formula, symmetry, functional, result, experiment
La2GeS5, P21/c, DFT-r2SCAN, calculated density 4.41 g/cm³; signed distance to the hull of all other phases (positive above) -10 meV atom⁻¹; cohesive energy per atom 5.08 eV atom⁻¹, "density 4.55 g/cm³ (monoclinic, calculated from X-ray cell)"
Pd8Pt7OsF48, R-3, r2SCAN0, calculated density 6.55 g/cm³; signed distance to the hull of all other phases (positive above) -2 meV atom⁻¹, -
ZnAlPS, R3m, DFT-r2SCAN, calculated density 3.20 g/cm³; signed distance to the hull of all other phases (positive above) 23 meV atom⁻¹; cohesive energy per atom 3.70 eV atom⁻¹, -
Ni7B3, P63mc, revTPSS, calculated density 8.33 g/cm³; N(EF) 0.50 per eV per atom, -
Ti4Ta2Nb5, P-1, DFT-r2SCAN, calculated density 8.68 g/cm³; signed distance to the hull of all other phases (positive above) 42 meV atom⁻¹; cohesive energy per atom 6.03 eV atom⁻¹; N(EF) 1.46 per eV per atom, -
Ca2FeRuB2, P-4m2, r2SCAN+rVV10, calculated density 3.81 g/cm³; signed distance to the hull of all other phases (positive above) 55 meV atom⁻¹; cohesive energy per atom 5.01 eV atom⁻¹; N(EF) 0.33 per eV per atom, -
inverse trirutile Mn2TeO6, P42/mnm, r2SCAN+U, calculated density 5.61 g/cm³; signed distance to the hull of all other phases (positive above) -40 meV atom⁻¹, "density 5.69 g/cm³ (trirutile, powder, 293 K, pycnometry)"
La11LuY12O24(O2)12, Cm, DFT-r2SCAN, calculated density 5.83 g/cm³; signed distance to the hull of all other phases (positive above) 30 meV atom⁻¹; cohesive energy per atom 6.40 eV atom⁻¹, -
Y3AlO6, Cmc21, DFT-r2SCAN, calculated density 4.96 g/cm³; signed distance to the hull of all other phases (positive above) 15 meV atom⁻¹; cohesive energy per atom 7.04 eV atom⁻¹, -
Sc6SeS5, C2/m, r2SCAN+rVV10, calculated density 3.92 g/cm³; signed distance to the hull of all other phases (positive above) 31 meV atom⁻¹; cohesive energy per atom 5.70 eV atom⁻¹; N(EF) 0.46 per eV per atom, -
Ca3Mo2O7, Cmc21, r2SCAN+U, calculated density 4.62 g/cm³; signed distance to the hull of all other phases (positive above) 12 meV atom⁻¹, -
ordered MnSb0.25As0.75, P-6m2, r2SCAN+rVV10, calculated density 6.48 g/cm³; signed distance to the hull of all other phases (positive above) 28 meV atom⁻¹; cohesive energy per atom 3.60 eV atom⁻¹; N(EF) 0.41 per eV per atom, -